Computed values

With r²SCAN, we obtain for Rb2K2AuBr2Cl [P2/m] a calculated VBM–CBM gap of 3.54 eV.

With r²SCANh, we obtain for the N_O defect (3-fold site) in Rb2H2SeO2Cl4 [Cmc21] (1 in 8) a total spin magnetic moment of the cell of 1 Bohr magnetons.

Calculations on Ba2CaPbSe4 [P2/m] with MACE-MPA-0 (machine-learned potential) yield an enthalpy of formation of -1.65 eV per atom.

With MACE-MPA-0 (machine-learned potential), we obtain for BaNiGe2 [R-3m] a second-order elastic constant C44 of 38.32 GPa, a Poisson's ratio ν_H in the Hill approximation of 0.281, a polycrystalline longitudinal sound velocity of 4.059 km/s, a transverse wave speed c_T in a polycrystalline solid of 2.239 km/s and a Debye temperature from elastic constants of 263.2 K.

With HSE, we obtain for the Pd_Si defect in C40 WSi2 (1 in 18) a calculated energy gap between occupied and unoccupied states of 0.000 eV.

With PET-OMat-S+D3(BJ) (machine-learned potential), we obtain for Ga2SiTe [I-42d] an average volume per atom of 25.7 A^3/atom.

With r²SCAN, we obtain for a (1 0 0)-oriented FeCoHfSi2 surface [I-4m2] (7.5 Å film) an average nearest-neighbor distance of 2.322 Å, a distance between the top and bottom atomic planes of the slab of 5.910 Å and a minimum interatomic distance of 2.166 Å.

Calculations on the V_Ge^0 defect (site 3 of 3) in Ti5Pt3Ni2Ge5 [C2] (30-atom cell) with GGA-PBEsol (remark: doubtful: the moment doesn't fit the electron count, so bands are partly filled on this k-mesh) yield a calculated energy gap between occupied and unoccupied states of 0.000 eV.

With r²SCAN, we obtain for the Be_Si defect in hexagonal CrSi2 (1 in 18) a calculated energy gap between occupied and unoccupied states of 0.000 eV and a calculated maximum gap around the Fermi energy of 0.202 eV. Experiment gives undoped CrSi2 (C40, P6222) a band gap of 0.35 eV (single crystal).

With rev-vdW-DF2, we obtain for ordered CaPtSi0.75Ge0.25 [R3] (remark: doubtful: it includes the strain energy of another functional's geometry) an enthalpy of formation of -0.94 eV per atom.

Calculations on a neutral As interstitial in In8P6AsSb [Pm] (32-atom cell, from the pure elements) with vdW-DF (remark: doubtful: it includes the strain energy of another functional's geometry) yield a defect formation energy of 3.36 eV.

Calculations on Nb6CN5 [P-6m2] with HSEsol yield a density of states N(E) averaged over approximately E_F ± 0.4 eV of 0.218 states/eV per atom.

With M11, we obtain for K2Li2TiS4 [P1] a 50th-percentile optical transition energy of 12.46 eV.

Calculations on the P_Ge defect in ordered Sn0.125Ge0.125Si0.75 [Pmm2] (1 in 4) with BEEF-vdW (remark: doubtful) yield an energy of substitution of 0.34 eV.

With r²SCAN, we obtain for the Sn_i^0 defect in La3Zn2Sn2 [Immm] (35-atom cell, from the pure elements) (remark: doubtful: a label or description may not fit the structure that was computed) a defect formation energy of 0.05 eV.

Calculations on the Al_Ru^0 defect in TiRuNiAl [F-43m] (32-atom cell) with r²SCAN yield a density of states N(E) averaged over approximately E_F ± 0.4 eV of 0.646 states/eV per atom.

Calculations on the N_O defect in Hg2OCl [P-1] (1 in 8) with r²SCAN yield a total spin magnetic moment of the cell of 1 Bohr magnetons and a maximum local spin moment of 0.764 Bohr magnetons.

Calculations on a (1 0 0)-oriented K2S3 surface [Cmc21] (14.3 Å film) with HSE yield a valence band maximum below the vacuum level of 5.29 eV.

Calculations on a (1 1 0)-oriented Ti5Mn4Co surface [P4/mmm] (4.2 Å film) with r²SCAN (remark: doubtful) yield a surface energy σ of 1.97 J m-2.

Calculations on Fe substituting for Ni (site 3 of 3) in Pt6Ni5Si [C2/m] (1 in 15) with r²SCAN yield a cell parameter a of 3.882 Å, a b-axis length of 11.64 Å, a length of lattice vector c of 7.039 Å and a mean dopant-site bond length (CN = 12) of 2.650 Å.

Calculations on the Ag_Au defect (14-fold site) in Au8Cu4Bi [C2/m] (1 in 16) with PET-OMat-S (machine-learned potential) yield an energy of substitution of -0.03 eV.

Calculations on the Cd_W defect in triclinic CuWO4 (1 in 4) with SCAN+rVV10 (remark: not the ground state) yield a total spin magnetic moment of the cell of 2 Bohr magnetons and a maximum local spin moment of 0.977 Bohr magnetons.

With r²SCAN, we obtain for the (110) surface of Sc2IrCo [Fm-3m] (11.1 Å film) an electron work function of 4.09 eV.

Calculations on a (10-10)-oriented Rb3Na2AuSb2 surface [R-3m] (8.3 Å film) with HSE (remark: doubtful: it includes the strain energy of another functional's geometry) yield a surface energy σ of 0.45 J m-2.